Calculations on the reaction Mo(CH2CHCH2)Cp(CO)2* → Mo(CH2CHCH2)(CO)2* + (Cp)* on Mo(111) with optB88-vdW//rev-vdW-DF2 (remark: the same calculation in rev-vdW-DF2 missed its lab check; the barrier may be far too high, as the path may not begin at the reactant's lowest pose; only an estimate, as no saddle converged) yield an ETS − EIS, with the adsorbed reactant as initial state of 1.27 eV and an ETS relative to the gas-phase reactant of -3.35 eV.
With r2SCAN+rVV10//rev-vdW-DF2, we obtain for the reaction CH3OH* → CH2OH* + H* on Ir(211) precovered with 1.6 acac per nm² (1.82 nm² cell, acac: acetylacetonate) (remark: the same calculation in rev-vdW-DF2 missed its lab check on clean surfaces' barriers; the layer has a lower arrangement that the search missed; the layer rearranges into a higher form than its reference, and a lower one may exist; the search may have missed a lower arrangement of the layer) an ETS − EIS, with the adsorbed reactant as initial state of 0.71 eV and an activation barrier for the back reaction starting from separately adsorbed products of 1.36 eV.
With r2SCAN+rVV10//rev-vdW-DF2, we obtain for the reaction Ru(dmpd)2* → Ru(dmpd)* + dmpd* on Ru(0001) precovered with 1.3 dmpd per nm² (1.59 nm² cell, dmpd: 2,4-dimethylpentadienyl) (remark: the same calculation in rev-vdW-DF2 missed its lab check on clean surfaces' barriers; the saddle is mainly another motion than the bond's breaking) an ETS − EIS, with the adsorbed reactant as initial state of 1.16 eV.
Calculations on Al(N(CH3)2)3* → Al(N(CH3)2)2* + N(CH3)2* on the mixed Al/Ni-terminated (110) surface of NiAl with 6.1 Cl/nm² preadsorbed (surface cell area 1.64 nm²) with r2SCAN+rVV10//rev-vdW-DF2 (remark: the same calculation in rev-vdW-DF2 missed its lab check on clean surfaces' barriers; the layer rearranges into a higher form than its reference, and a lower one may exist; the search may have missed a lower arrangement of the layer) yield an ETS − EIS, with the adsorbed reactant as initial state of 1.01 eV, an ETS relative to the gas-phase reactant of -1.56 eV and a TS energy shift, covered minus clean surface, gas-referenced of 0.45 eV.